Computed values

Tb2GaTe (Cmcm), (010) surface by r²SCAN => γ_surf 0.29 J/m^2
W₂CuAl₅ (001) surface (#123) by r²SCAN => γ_surf 2.21 J/m^2
monoclinic Cu₆Sn₅ (31-4) surface by r²SCAN => γ_surf 0.86 J/m^2
Bi₅Ir₂O₁₂ (001) surface (#12) by r²SCAN => γ_surf 0.37 J/m^2